First-principles data

Task: estimate the PBE0-D3(BJ) result for gaseous Ba(OiPr)2.
Answer: R(Ba-O), central atom-ligand 2.253 angstrom, intrinsic atomic orbital charge on the central Ba 1.94 e and Q_Bader of the central Ba 1.58 e